With DFT-r2SCAN, we obtain for Mn substituting for Ni at the Σ5 (310)[001] symmetric tilt grain boundary in NiAl with the CsCl structure (substitutional at the most compressed Ni site, one solute per 0.78 nm²) (remark: not checked against measurements) a solute binding energy relative to a substitutional site in bulk NiAl, negative if bound of 0.00 eV.